First-principles data

Within rev-vdW-DF2, H loss from adsorbed Si3H8 to give SiH3SiHSiH3* and H* on the Ni/Si termination of NiSi(111) after preadsorption of 8.6 CO/nm² (periodic surface cell of 1.16 square nanometres) (remark: this method missed its lab check on clean surfaces' barriers; the barrier may be too high, as the path starts above the reactants' lowest state; the surface itself rearranges; the layer rearranges into a higher form than its reference, and a lower one may exist) is found to have an ETS relative to the gas-phase reactant of 1.29 eV.
the loss of one H atom from adsorbed HCHO to the Mo(110) surface, leaving HCO* and H*, at a PF3 precoverage of 3.6 per nm² (periodic surface cell of 1.12 square nanometres) was studied in rev-vdW-DF2 (remark: this method missed its lab check on clean surfaces' barriers; any barrier to entering the layer is left out), where its ETS relative to the gas-phase reactant equals -2.05 eV.